Simulation summary

crystal & symmetry & case & functional & density of states within about 0.4 eV of the Fermi level [states/eV per atom] & spin polarisation near the Fermi level [%] \\
\hline
Zr$_{5}$FeSb$_{3}$ & P6$_{3}$/mcm & bismuth dopant on an antimony site (BiSb), site fraction 1/12 & HSE06 hybrid DFT & 0.487 & 10.71 \\